DFT results

Formula & Space group & Case & Theory & Remark & Result \\
\hline
W5Ru3 & Pm & - & r2SCAN & - & density 16.66 g cm⁻³; avg. NN distance r_NN 2.524 Å; lattice parameter a 4.948 Å; b-axis lattice constant 4.969 Å; lattice parameter c 4.955 Å; angle β between the conventional lattice vectors a and c 90.48 ° \\
BaHOBr & P6_3mc & - & SevenNet-l3i5 (machine-learned potential) & - & average volume per atom 24.7 Å3/atom \\
MgScGa & P6_3/mmc & - & N12 & - & average volume per atom 18.6 Å3/atom \\
HfPt5Al4 & P4/mmm & - & SevenNet-0 (machine-learned potential) & doubtful: the cell is unstable against strain in DFT & elastic stiffness c11 168.2 GPa; elastic stiffness c12 170.3 GPa; elastic stiffness c13 174.2 GPa; elastic stiffness c33 193.7 GPa; elastic stiffness c44 9.56 GPa \\
GaGeP & P3m1 & - & LDA & without LO-TO splitting & highest phonon wavenumber at q = 0 (without LO–TO splitting) 379 cm⁻¹ \\
SnWMoSe6 & Cm & keeping the SnWMoS6 lattice & rVV10 & - & calculated electronic band gap 0.00 eV \\
LiIrBiAsO6 & R3 & - & r²SCAN+rVV10 & - & calculated electronic band gap 1.88 eV \\
ScInN2 & R-3m & +0.8% biaxial strain in the (0001) plane & DD-RSH-CAM & - & calculated minimum direct band gap 3.368 eV \\